Computed values

According to r²SCAN+rVV10, RuO4 adsorbed on a full inhibitor layer of trichloro(propyl)silane (bound by Si(nPr)Cl3 → SiC3H7Cl* + 2 Cl*; 1.3 per nm²) on Ru (0001), bare (surface cell area 1.57 nm²) has a closest approach of the molecule's O to any surface Ru atom of 1.91 Å, a shortest Ru–Ru distance between the molecule and the surface of 2.58 Å, a z(Ru, precursor) − z(top heavy atom, undisturbed layer) of -3.3 Å and a Bader net charge of the adsorbate of -1.67 e.